Computed values

formula; system; theory; remark; result
hydroxylated α-cristobalite SiO2(101) with 4.9 single silanols per nm²; "reaction O-Sn(NMe2)3* + H2O → O-Sn(NMe2)2(OH)* + HNMe2 (co-reactant's ligand exchange; following O-H* + Sn(NMe2)4 → O-Sn(NMe2)3* + HNMe2; the grafted Sn is bonded to one O of the surface), lateral cell area of 1.63 nm²"; r2SCAN+rVV10; -; νi(TS), lower bound 428 cm-1
Si(100)-(2×1), with one NH2 and one H on each dimer, and every NH2 on the same side of the row; etch step (*Si)2(*SiH)Si(NH2) + HF(g) + HF(g) → (*Si)2(*SiH)SiF + HF(g) + NH3(g) (HF replacing NH2, with a second HF as the proton's relay), 1.18 nm² cell; r2SCAN+rVV10; "the saddle covers only a later part of the step; so low a frequency is only rough"; lower bound on the wavenumber of the unstable (imaginary) mode at the TS 131 cm-1